Ca2Ir2Ge in Immm | r²SCAN | volumetric mass density 8.75 g/cc | energy relative to the most stable decomposition products 73 meV per atom | cohesive energy E$_{c}$ 5.10 eV per atom | D(E$_{F}$) 0.54 per eV per atom
RbN$_{2}$ in Immm, #71 | r²SCAN | volumetric mass density 2.89 g/cc | energy relative to the most stable decomposition products -33 meV per atom | cohesive energy E$_{c}$ 3.64 eV per atom | D(E$_{F}$) 0.41 per eV per atom
CuNi$_{3}$O$_{6}$ in P$\bar{1}$, #2 | r²SCAN | volumetric mass density 5.47 g/cc | energy relative to the most stable decomposition products 27 meV per atom | cohesive energy E$_{c}$ 4.44 eV per atom | D(E$_{F}$) 0.16 per eV per atom
boron thiophosphate in I222, #23 | r2SCAN+rVV10 | volumetric mass density 2.17 g/cc | energy relative to the most stable decomposition products 12 meV per atom | cohesive energy E$_{c}$ 4.05 eV per atom [experiment: density = 1.98 g/cm³ (α, orthorhombic, experimental, not X-ray)]
HfTi2N4 in Cmcm | r2SCAN+rVV10 | volumetric mass density 7.67 g/cc | energy relative to the most stable decomposition products 19 meV per atom | cohesive energy E$_{c}$ 6.92 eV per atom | D(E$_{F}$) 0.06 per eV per atom
strontium peroxide in I4/mmm, #139 | r2SCAN+rVV10 | volumetric mass density 4.83 g/cc | energy relative to the most stable decomposition products -113 meV per atom | cohesive energy E$_{c}$ 4.71 eV per atom [experiment: density = 4.78 g/cm³ (tetragonal, 298 K)]
InGa$_{7}$As$_{8}$ in F$\bar{4}$3m, #216 | r²SCAN | volumetric mass density 5.32 g/cc | energy relative to the most stable decomposition products 14 meV per atom | cohesive energy E$_{c}$ 3.26 eV per atom
HfZrC in C2/m, #12 | r²SCAN | volumetric mass density 9.27 g/cc | energy relative to the most stable decomposition products 41 meV per atom | cohesive energy E$_{c}$ 7.28 eV per atom | D(E$_{F}$) 0.58 per eV per atom
Er2O2S in P-3m1 | HSE06 | volumetric mass density 8.38 g/cc | energy relative to the most stable decomposition products -99 meV per atom [experiment: density = 8.16 g/cm³ (X-ray)]
c-zirconium(IV) nitride in I$\bar{4}$3d, #220 | r²SCAN | volumetric mass density 7.04 g/cc | energy relative to the most stable decomposition products 61 meV per atom | cohesive energy E$_{c}$ 6.92 eV per atom [experiment: density = 7.15 g/cm³ (cubic (c-Zr3N4))]
VCo$_{5}$ in Cmmm, #65 | r²SCAN | volumetric mass density 8.66 g/cc | energy relative to the most stable decomposition products 55 meV per atom | cohesive energy E$_{c}$ 4.71 eV per atom | D(E$_{F}$) 0.76 per eV per atom
Pr$_{12}$Ni$_{6}$Tl in Im$\bar{3}$, #204 | r²SCAN | volumetric mass density 7.19 g/cc | energy relative to the most stable decomposition products -11 meV per atom | D(E$_{F}$) 0.86 per eV per atom
Ag2MgSiSe2S2 in C2 | r²SCAN | volumetric mass density 4.36 g/cc | energy relative to the most stable decomposition products 66 meV per atom | cohesive energy E$_{c}$ 3.57 eV per atom
LaFe3(BO3)4 in R32 | r2SCAN+U | volumetric mass density 4.36 g/cc | energy relative to the most stable decomposition products 15 meV per atom
Mg$_{3}$MoN$_{4}$ in I$\bar{4}$2m, #121 | r²SCAN | volumetric mass density 3.63 g/cc | energy relative to the most stable decomposition products 39 meV per atom | cohesive energy E$_{c}$ 4.70 eV per atom
TiMnFe$_{4}$ in F$\bar{4}$3m, #216 | r²SCAN | volumetric mass density 7.01 g/cc | energy relative to the most stable decomposition products -8 meV per atom | cohesive energy E$_{c}$ 4.55 eV per atom | D(E$_{F}$) 0.43 per eV per atom